Simulation summary

crystal	space group	case	theory	result
trisodium trithioarsenite (Na$_3$AsS$_3$)	P2$_1$3	-	r²SCAN	electronic dielectric constant 4.15; ionic part of the relative permittivity 5.75; refractive index (RI) 2.04; refractive index anisotropy (Δn) 0.000; below-gap reflectance 0.117; α$_{el}$ 19.0 Å³ per formula unit
SrCaCrNbO6	Pc	-	r²SCAN+U and HSE06	static ε$_r$ 23.1
Ba$_4$OBr$_6$	P6$_3$mc	-	r²SCAN+rVV10	rms vibrational amplitude of barium along a single axis at T = 298 K 0.124 angstrom; rms vibrational amplitude of oxygen along a single axis at T = 298 K 0.117 angstrom; rms vibrational amplitude of bromine along a single axis at T = 298 K 0.144 angstrom
carborundum (SiC)	P3m1	mobile electrons	r²SCAN + spin-orbit coupling	S (300 K, doping 1e+18 cm⁻³) -475 uV/K; S (300 K, doping 1e+19 cm⁻³) -280 uV/K; S (300 K, doping 1e+21 cm⁻³) -24 uV/K